Simulation summary

| crystal | case | functional | remark | result |
|---|---|---|---|---|
| Si(100)(2×1) with 0.5 ML OH and 0.5 ML H paired on each dimer, with OH confined to one side of the row | surface Si atom (bonded to 3 Si, and to O of the adsorbate; 1.5 Å below the adsorbate-free surface's top heavy atom) beside reacted acetone (turned into C3H7O (with H from the slab, on Si)), coverage 0.85 per nm² | HSE06 ΔSCF on r²SCAN+rVV10 geometries | other products may be lower | BE(Si 2p3/2) relative to E_vac of the surface prior to adsorption (single-line experimental calibration) 104.42 eV; Si 2p3/2 binding energy shift relative to the substrate peak 0.74 eV |
| a-SiO2 functionalized with OH at 4.1 groups/nm² | Si atom (in Cl4HOSi2; bonded to O, Cl and Si, and to O of the surface) of the adsorbed product of the step O-Si(SiCl3)Cl2* + H2O → O-Si(SiCl3)Cl(OH)* + HCl (earlier: Si2Cl6 binds at O-H and loses Cl as HCl; SiCl3 = trichlorosilyl), coverage 0.69 per nm² | PBEsol ΔSCF on r²SCAN+rVV10 geometries | its lab check passed, but had no case like this; one small patch, and a learned potential made the glass; the surface is metastable, as it has a lower form; the product may have lower forms | BE(Si 2p3/2) relative to E_vac of the surface prior to adsorption (single-line experimental calibration) 107.89 eV; Si 2p3/2 binding energy shift relative to the substrate peak -0.70 eV |
| bare CoSi2(111), ending in a Si-Co-Si trilayer | surface Si atom (bonded to 3 Co and 3 Si, and to S of the adsorbate; level with the adsorbate-free surface's top heavy atom) beside reacted H2S (split into SH (on Co and Si) and H (on Co)), coverage 0.91 per nm² | RPBE ΔSCF on r²SCAN+rVV10 geometries | its lab check passed, but had no case like this; other products may be lower | Si 2p3/2 XPS peak position on a Fermi-referenced binding-energy scale calibrated with one measured line 99.47 eV; Si 2p3/2 binding energy shift relative to the substrate peak -0.02 eV |
| Si0.5Ge0.5(100)-(2×1), with one H on each dimer atom | surface Si atom (bonded to 3 Ge, and to O of the adsorbate; level with the adsorbate-free surface's top heavy atom) beside reacted butanal (turned into C4H9O (with H from the slab, on Si)), coverage 0.82 per nm² | HSE06 ΔSCF on r²SCAN+rVV10 geometries | one random arrangement of the alloy; other products may be lower | BE(Si 2p3/2) relative to E_vac of the surface prior to adsorption (single-line experimental calibration) 104.80 eV; Si 2p3/2 binding energy shift relative to the substrate peak 0.79 eV |
| pristine NiSi(010) in the Pnma setting with b as the smallest lattice parameter | surface Si atom (bonded to 4 Ni and Si, and to C of the adsorbate; 0.1 Å above the adsorbate-free surface's top heavy atom) beside reacted CF3 (split into CF2 (on Si) and F (on Si)), coverage 0.89 per nm² | PBEsol ΔSCF on r²SCAN+rVV10 geometries | its lab check passed, but had no case like this; the thin slab distorts; the surface is metastable, as it has a lower form; other products may be lower | Si 2p3/2 XPS peak position on a Fermi-referenced binding-energy scale calibrated with one measured line 99.37 eV; Si 2p3/2 binding energy shift relative to the substrate peak -0.40 eV |
| pristine (001) facet of C54-type TiSi2 | surface Si atom (bonded to 4 Ti and Si, and to Ru of the adsorbate; 0.1 Å above the adsorbate-free surface's top heavy atom) beside intact adsorbed RuCp2, coverage 0.64 per nm² | r²SCAN ΔSCF on r²SCAN+rVV10 geometries | its lab check passed, but had no case like this; the thin slab distorts; the surface is metastable, as it has a lower form; partly dissociated, with a bond stretched by over 18% | Si 2p3/2 XPS peak position on a Fermi-referenced binding-energy scale calibrated with one measured line 99.17 eV; Si 2p3/2 binding energy shift relative to the substrate peak 0.20 eV; Si 2p3/2 CLS in the initial-state approximation, relative to the substrate peak 0.22 eV; final-state (screening) contribution to the Si 2p3/2 binding energy shift from the substrate line -0.02 eV |
| bare β-Si3N4(0001) | - | HSE06 ΔSCF on r²SCAN+rVV10 geometries | its lab check passed, but had no case like this; the surface is metastable, as it has a lower form | Si 2p3/2 core-level binding energy of an interior atom about 3 Å below the surface (relative to vacuum, calibrated against one experimental peak) 106.81 eV; N 1s core-level binding energy of an interior atom about 3 Å below the surface (relative to vacuum, calibrated against one experimental peak) 402.66 eV |
| clean m-HfO2(-111) | Si atom (in C3H9Si; bonded to 3 C, and to O of the surface) of the adsorbed product of the step SiMe3Cl → SiMe3* + Cl*, coverage 0.76 per nm² | PBEsol ΔSCF on r²SCAN+rVV10 geometries | its lab check passed, but had no case like this; the product may have lower forms | BE(Si 2p3/2) relative to E_vac of the surface prior to adsorption (single-line experimental calibration) 105.76 eV |